Simulation summary

A substitutional rhodium impurity at the cobalt site (site 1 of 2) in tetragonal Sc4FeCo3 [I4/mmm, no. 139] (1 in 12) was studied in HSE06, where its substitution energy equals -2.0 eV.
A substitutional germanium impurity at the antimony site (site 2 of 2) in trigonal Ga6P3AsSb2 [P3m1, no. 156] (1 in 6) was studied in PBEsol, where its substitution energy equals 0.0 eV.
Within HSE06, Zn substituting for Ag (site 6 of 7) in Pd5Ag7Sn3Sb [Pm] (1 in 14) is found to have a substitution energy of -0.3 eV.
Within PBEsol, a substitutional tin impurity at the aluminum site in cubic Mo3Al2C [P4132, no. 213] (1 in 16) is found to have a substitution energy of 1.2 eV.
A substitutional palladium impurity at the lithium site in ilmenite LiNbO3 (1 in 8) was studied in r2SCAN, where its substitution energy equals 5.0 eV.
Within r2SCAN, Sr substituting for Y in CaYIn6 [P4/mmm] (1 in 4) is found to have a substitution energy of 0.6 eV.
Hf substituting for Y (next to 5 P and 1 Se) in Y4P3Se [I4/mmm] (1 in 16) was studied in HSE06, where its substitution energy equals 1.5 eV.
P substituting for As in La2AsSb [R-3m] (1 in 7) was studied in r2SCAN, where its substitution energy equals 0.1 eV.